DFT results

Formula & Symmetry & System & Method & Result \\
\hline
Zr$_{2}$SnSe$_{6}$ & C2/m, no. 12 & - & r²SCAN+rVV10 & calculated lowest direct band-gap energy E$_{dir}$ 0.913 eV \\
Hf$_{4}$MnCu & P4/mmm, no. 123 & uniaxial strain ∥ [100]: -1% & PBEsol & volume per atom 17.6 Å³ per atom \\